* copper diffusing along a symmetric Σ3 (112)[1-10] tilt boundary in FCC aluminum: PBEsol (remark: the same calculation in r2SCAN missed its lab check) segregation energy relative to the most stable site in bulk Al (negative = favourable) -0.24 eV